{"compound": "low-density a-InGaZnO4 model with ρ = 5.53 g·cm⁻³", "system": "In atom (bonded to 6 O; 3.59 Å from the defect) at an O vacancy with one H 3.2 Å away (charge -1; as H on metal; the missing O was bonded to 3 In and 1 Ga; the metals nearest to the vacant site are Zn at 1.4 Å, In at 1.8 Å, In at 2.3 Å, Ga at 3.0 Å and Ga at 3.5 Å)", "method": "HSE06 on r2SCAN geometries", "remark": "such values missed their lab check, which had only other elements; a learned potential made the glass; metals trap two of the electrons, and in HSE06 such forms are almost never as stable as charge +1; includes a lasting rearrangement of the glass", "quadrupole coupling C_Q of ¹¹⁵In [MHz]": -131}